DFT results

r2SCAN+rVV10 with HSE06 band edges run on R-3m Sb2Te3(0001)/P4_2/nmc HgI2(001) stack finished: valence offset (film less substrate) = 1.38 eV, conduction offset (film less substrate) = -0.173 eV
r2SCAN+rVV10 run on P-6m2 ZrTe(10-11) on Cmcm Ta3N5(001) (remark: this method failed a lab check: work of separation) finished: work of separation = 3.39 J/m²
r2SCAN+rVV10 run on Pn-3m Cu2O(111)/P-3m1 MgAl2C2(0001) finished: work of separation = 1.81 J/m², shortest distance across = 1.86 Å, interface dipole = 0.772 eV
r2SCAN+rVV10 with HSE06 band edges run on P4mm BaTiO3(100)/P4/nmm LaOF(001) stack finished: valence offset (film less substrate) = -0.808 eV, conduction offset (film less substrate) = -3.92 eV
r2SCAN+rVV10 run on R-3m Pt2Te3(0001)/P4/mmm MnIr(110) finished: work of separation = 2.19 J/m², shortest distance across = 2.51 Å, contact potential = -0.178 eV
r2SCAN+rVV10 with HSE06 band edges run on I4_1/amd YPO4(100)/I4/mcm TlInTe2(110) stack finished: valence offset (film less substrate) = -4.10 eV, conduction offset (film less substrate) = 2.85 eV
r2SCAN+rVV10 run on Cmcm Pd3Te2(010)/P6/mmm ThIr5(10-10) finished: work of separation = 2.83 J/m², shortest distance across = 2.63 Å, contact potential = 1.18 eV
r2SCAN+rVV10 run on R-3m Pt2Te3(0001)/Fm-3m Cs2ZrCl6(110), lattice match 2 (remark: this method failed a lab check: work of separation) finished: work of separation = 0.156 J/m²
r2SCAN meta-GGA run on spinel zinc indate (Fd-3m) finished: calculated band gap = 1.92 eV
r2SCAN+rVV10 run on Im-3m Na(110)/P4/mmm MnPt(001), lattice match 3 finished: work of separation = 1.90 J/m², shortest distance across = 2.84 Å, contact potential = -2.18 eV
r2SCAN+rVV10 with HSE06 band edges run on Immm K2PtS2(013) on P3121 GeO2(10-10) finished: valence offset (film less substrate) = 3.58 eV, conduction offset (film less substrate) = 0.549 eV
r2SCAN+rVV10 with HSE06 band edges run on R-3m CuAlO2(01-12) on I-42d CuInSe2(110) finished: valence offset (film less substrate) = -0.998 eV, conduction offset (film less substrate) = 1.76 eV
r2SCAN+rVV10 run on Cmcm SrSn(111)/Fm-3m SrS(100) finished: shortest distance across = 2.90 Å, interface dipole = 1.10 eV
r2SCAN meta-GGA run on Ca3Lu4O9 (R32) finished: density = 6.95 g/cm³, energy above competing phases = 115 meV/atom, cohesive energy = 6.58 eV/atom
r2SCAN+rVV10 with HSE06 band edges run on Fm-3m TiN(100) on R-3m Ge4As2Te7(0001) (remark: this method failed a lab check: a barrier's change between two metals on one substrate) finished: hole barrier = 0.297 eV
r2SCAN+rVV10 with HSE06 band edges run on monolayer MoS2 on HfN(100) (remark: this method failed a lab check: a barrier's change between two contacts, against spectra) finished: electron barrier = 0.335 eV, hole barrier = 1.74 eV